First-principles data

Task: estimate the DFT-HSE06 result for KF6H (space group C2/m).
Answer: computed direct band gap 4.92 eV and computed fundamental gap including spin–orbit effects 4.92 eV

Q: What does DFT-r2SCAN give for AlCu5La6 (space group Cmmm)?
A: The CIELAB lightness is 79, the colour parameter a* is -1, the b* coordinate in CIELAB colour space is 1 and the C* value in CIELAB color space is 2.

Q: What does r2SCAN+U give for Pd4Cu3YO12 (space group Im-3)?
A: The Vzz at the Y nucleus is 0.00 ×10²¹ V/m², the Vzz at the Cu nucleus is -7.31 ×10²¹ V/m², the ηQ(Cu) is 0.53, the Cu NQCC (absolute value) is 38.9 MHz, the highest nuclear quadrupole resonance frequency of copper is 20.3 MHz and the Vzz at the O nucleus is -12.6 ×10²¹ V/m².

Q: What does DFT-r2SCAN give for Ga4PtBa4 (space group P42/nmc)?
A: The DOS at EF is 0.24 per eV per atom.